Simulation summary

aqueous-phase reaction Ge(H3SiO4)2(OH)2 + H2O → Ge(H3SiO4)2(OH)3⁻ + H⁺, ligand, in any protonation state: silicate
functional: ωB97M-V/C-PCM//B3LYP-D4 with no outer waters and a literature proton hydration energy
remark: the same calculation in ωB97M-V/SMD missed its lab check
pKa at 25 °C: 5.5

acid ionization [Pt(SO4)(H2O)3](aq) ⇌ H⁺(aq) + [Pt(SO4)(OH)(H2O)2]⁻(aq), ligand, in any protonation state: sulfate
functional: r²SCAN-D4/SMD//B3LYP-D4 with no outer waters and a literature proton hydration energy
remark: the same calculation in ωB97M-V/SMD missed its lab check; the method's mean absolute error on like measurements is 4.0 log units
pKa at 25 °C: 1.9